Calculated properties

r²SCAN run on Gd5Ru19P12 [P-62m, #189] finished: net spin moment = 0.19 Bohr magnetons per atom
r2SCAN shifted to the HSE06 gap run on BaScSe2F [P4/mmm] finished: refractive index at 589 nm (E ⊥ c) = 2.92, refractive index along the c axis at 589 nm = 2.19
HSE run on lithium molybdate [R-3, #148] finished: theoretical band gap Eg = 5.95 eV
r2SCAN+rVV10 run on ordered TlSe0.5S0.5 [Fmmm, #69] finished: ⟨q_Bader⟩(Tl) = 0.71 e, ⟨q_Bader⟩(Se) = -0.65 e, ⟨q_Bader⟩(S) = -0.78 e
r²SCAN run on YRhIrB2 [I-4m2, #119] finished: worst-axis ρ0λ = 17.9 ×10⁻¹⁶ Ω m²
r2SCAN+rVV10 run on CaAgSb [P6_3/mmc, #194] finished: unscreened plasma frequency = 0.50 eV, root-mean-square Fermi velocity = 3.42 ×10⁵ m/s, ρλ = 792 ×10⁻¹⁶ Ω m², plasma frequency along the direction where it is lowest = 0.25 eV, ωp,max = 0.58 eV, ρλ along the most favorable axis = 603 ×10⁻¹⁶ Ω m²
r²SCAN run on Ba2AgIn3Sn4 [P-4m2, #115] finished: hyperbolic window width = 0.37 eV, ⟨ε2^inter⟩ (800–2500 nm) = 22
r²SCAN run on MgIn2 [Cmcm, #63] finished: hyperbolic window width = 0.00 eV, ⟨ε2^inter⟩ (800–2500 nm) = 87